r²SCAN run on RuPd3 (Pm-3m) finished: V/N = 14.6 Å³ per atom
r2SCAN+SOC run on MgCd4S4Te (R3m), uniaxial strain ε = +2.4% along [0001] finished: V/N = 26.8 Å³ per atom
GGA-PBEsol run on AgIrRh4Ni2Al8 (Imm2) finished: computed band gap Eg = 0.00 eV
GGA-PBEsol run on Ba2ScFeO6 (P4/mmm), 120° spiral spin structure finished: magnetization M = 0.00 μB/atom
r²SCAN run on Mg2In3MnS8 (R-3m) finished: power reflection coefficient at 589 nm = 16.70 %, 589 nm refractive index = 2.350, imaginary refractive index (589 nm) = 0.249, 193 nm refractive index = 2.322, imaginary refractive index (193 nm) = 1.835
N12-SX run on ordered In0.25Al0.75S (P63mc), +1% equibiaxial strain in (0001) finished: computed band gap Eg = 2.21 eV
M11 run on Pb3ZnSSe3 (Amm2) finished: computed band gap Eg = 5.27 eV
r2SCAN+rVV10 run on YCo2NiGa4 (R-3m), uniaxial strain ε = -0.5% along [0001] finished: density of states within about 0.2 eV of the Fermi energy = 0.518 states/eV per atom, strain energy per atom = 0.174 meV per atom, axial stress under uniaxial loading (tensile positive) = -0.771 GPa
OFR2 run on RuSe4 (C2/m) finished: density of states within about 0.2 eV of the Fermi energy = 0.312 states/eV per atom
SevenNet-0 (machine-learned potential) run on NbRu2Ni3Al4 (P4mm) finished: lowest zone-center optical phonon frequency (negative if imaginary) = 58.99 1/cm
PET-OMat-S (machine-learned potential) run on Ni2Au (P-3m1) finished: polycrystalline shear modulus in the Voigt-Reuss-Hill approximation = 50.34 GPa, modulus of elasticity (Hill average) = 137.4 GPa, elastic stiffness constant C11 = 247.3 GPa, elastic stiffness constant C12 = 151.8 GPa, elastic stiffness constant C13 = 116.4 GPa, elastic stiffness constant C33 = 257.0 GPa
GGA-PBEsol run on Ti3Ag3Au (Cmmm), -2.4% biaxial strain in the (010) plane, other dimensions held finished: density of states within about 0.4 eV of the Fermi energy = 0.594 states/eV per atom, spin polarization P close to the Fermi level = 7.46 %, max. atomic spin moment ms = 0.462 μ_B, strain energy per atom = 19.70 meV per atom, average in-plane normal stress (+ tensile, − compressive) = -8.491 GPa